SrMgAu2Ga2 (No. 164); PET-OMAD-S (machine-learned potential); shear modulus (VRH average) 31.59 GPa; Hill-averaged Young's modulus 81.47 GPa; elastic constant C11 139.0 GPa; elastic constant C12 67.16 GPa; elastic constant C13 29.26 GPa; elastic constant C33 84.28 GPa
In2GaAlSb4 (No. 82); HSE06; computed energy band gap 0.83 eV
BeCdGeS2O2 (No. 5); MACE-MPA-0+D3(BJ) (machine-learned potential); volume per atom 15.6 Å^3/atom
Ba2CaSi6 (No. 148); r2SCAN; volume per atom 24.4 Å^3/atom
BaMg4Ga2Pb (No. 123); r2SCAN; ρ_calc 4.625 g/cm^3; nearest-neighbor distance averaged over all atoms 2.877 Å; unit-cell parameter a 4.757 Å; unit-cell edge length c 9.220 Å; ⟨d⟩ from the Pb site to its 8 NNs 2.958 Å
BaFe2C2 (No. 139); revTPSS; DOS near E_F (about ±0.2 eV) 0.674 states/eV per atom
Mg2Zn3Al (No. 166), (0001) plane strained biaxially by -0.8%; r2SCAN; lattice strain perpendicular to the (0001) planes 0.697 %
Zn2Sc2Zr (No. 139); LDA; DOS near E_F (about ±0.2 eV) 0.963 states/eV per atom
Ga4AlAs3Sb2 (No. 160); r2SCAN (remark: doubtful: the gap is so narrow that the bands may be crossed or inverted); computed E_g (direct) 0.029 eV
CsRb5Au2Br4 (C2/m); r2SCAN+D4; volume per atom 42.3 Å^3/atom
CoCu (No. 38); PBEsol (remark: doubtful); ρ_calc 9.362 g/cm^3; nearest-neighbor distance averaged over all atoms 2.453 Å; ⟨d⟩ from the Cu site to its 12 NNs 2.489 Å
MgCd2ZnSO3 (No. 6), uniaxial ε_[010] = +1.6%, ε_⊥ = 0; HSE06; computed E_g (direct) 1.772 eV; strain-induced change in total energy 1.746 meV per atom; σ (uniaxial, tension positive) 2.188 GPa